Formula	Symmetry	Method	Elastic constant C44 [GPa]	Poisson's ratio (Hill average)	Longitudinal speed of sound in a polycrystal [km/s]	Transverse speed of sound in a polycrystal [km/s]	Elastic Debye temperature [K]
AgHg2GaSe4	I-42m	DFT (PBEsol)	22.96	0.367	3.328	1.527	171.7